At the r²SCAN+rVV10 level, a single Cl atom adsorbed on monolayer WSe2 shows a distance to the closest Se atom at the transition state for the easiest surface hop of 3.05 Å, a perpendicular height at the transition state for the most favourable hop, referenced to the clean surface's highest atom of 2.45 Å, a Bader charge at the saddle point of the lowest-barrier hop of -0.48 e and an absolute Hirshfeld spin moment of the adatom at the saddle point of the easiest hop of 0.36 μB.